DFT results

The (100) surface of Si2CN4 (space group Aea2) (11.0 Å film) was studied in DFT-PBE (remark: doubtful: it includes the strain energy of another functional's geometry), where its surface energy per unit area equals 1.2 J/m².
Pb substituting for Ba in cubic BaF2 (space group Fm-3m) (1 in 8) was studied in PET-OMat-S (machine-learned potential), where its substitutional energy equals 4.5 eV.
Within DFT (LDA), Co<sub>3</sub>NiSi<sub>8</sub> (space group Pm-3m) is found to have a lattice constant a of 5.295 Å.
the (11-20) ordered AlP<sub>0.25</sub>As<sub>0.5</sub>Sb<sub>0.25</sub> surface (space group P3m1) (8.2 Å thick film) was studied in PET-MAD-S 1.6 (machine-learned potential), where its surface energy per unit area equals 0.7 J/m².
Within DFT-PBE, the (010) surface of Ge3STe2 (space group Cm) (6.1 Å film) is found to have a conduction band minimum below the vacuum level of 4.1 eV.
Within optB88-vdW, the (001) surface plane of zirconium germanate (ZrGeO<sub>4</sub>) (space group I4<sub>1</sub>/a) (10.5 Å thick film) (remark: doubtful: it includes the strain energy of another functional's geometry) is found to have a surface energy per unit area of 1.2 J/m².
TiS3 (space group P21/m) (under +0.75% of biaxial strain in the (001) plane) was studied in LDA (VWN), where its computed electronic gap between occupied and empty levels equals 0.199 eV.
Within DFT-r2SCAN, ordered In<sub>0.5</sub>Al<sub>0.5</sub>P<sub>0.75</sub>As<sub>0.25</sub> (space group Pm) is found to have a lattice constant a of 7.013 Å, a b of 4.049 Å and a unit-cell parameter c of 7.042 Å.